First-principles data

When In2GeS4 (space group Imma) is calculated with r²SCAN+rVV10, the bulk modulus K is 70 GPa.

We ran r²SCAN+rVV10 on CsLi3Ba3Pt3 (space group P4/nmm, no. 129) and found that its calculated density is 6.27 g cm⁻³, its energy relative to the most stable decomposition products is 33 meV per atom, its cohesive energy of the solid is 3.57 eV/atom and its DOS at the Fermi level is 0.48 per eV per atom.

When the (2-1-12) face of MgCd8TeS8 (space group P-31m, no. 162) is calculated with DFT (r2SCAN), the VBM depth below vacuum is 5.57 eV.

We ran r²SCAN+rVV10 on the (114) face of ordered Ge0.125Si0.875 (space group I-42m, no. 121) (remark: may be polar) and found that its surface energy per unit area is 1.67 J/m^2.

When Mg4NiO5 (space group Ama2, no. 40) is calculated with r²SCAN+U, the formation energy from the elements is -2.62 eV/atom.

When the (010) face of Fe8Ga (space group C2/m, no. 12) is calculated with RPBE, the RPBE molecular adsorption energy of N2 is -0.48 eV.

We ran HSEsol on SbB3O6 (space group C2, no. 5) and found that its formation energy from the elements is -2.27 eV/atom.

When Cu3Ge2Nb2O12 (space group P1) is calculated with r²SCAN+U, the formation energy from the elements is -1.86 eV/atom.

When Bi3In3O2F14 (space group Pc, no. 7) is calculated with r²SCAN+rVV10, the atomic volume is 13.2 Å³ per atom.

When YIn2SbO7 (space group Cmcm) is calculated with DFT (r2SCAN), the ion-clamped dielectric constant (r²SCAN) is 4.16.

We ran DFT (r2SCAN) on the (120) face of NaAg2Mg2Ga3S8 (space group Pc, no. 7) and found that its surface energy per unit area is 0.48 J/m^2.

When SrLaScIrSiO3 (space group P4/nmm, no. 129) is calculated with DFT (r2SCAN), the bulk modulus K is 135 GPa.

When CuFe3(PO4)4 (space group Pm, no. 6) is calculated with r²SCAN+U+rVV10, the calculated density is 3.84 g cm⁻³ and the energy relative to the most stable decomposition products is 45 meV per atom.

When Ba6Pd3Au (space group P21/m) is calculated with DFT (r2SCAN), the calculated density is 5.76 g cm⁻³, the energy relative to the most stable decomposition products is 28 meV per atom, the cohesive energy of the solid is 3.32 eV/atom and the DOS at the Fermi level is 0.64 per eV per atom.

When the (201) face of Hf3Zr3O10Se2 (space group Pc, no. 7) is calculated with r²SCAN+rVV10, the surface energy per unit area is 1.51 J/m^2.

We ran DFT (r2SCAN) on HfV26N27 (space group P-6m2) and found that its atomic volume is 8.6 Å³ per atom.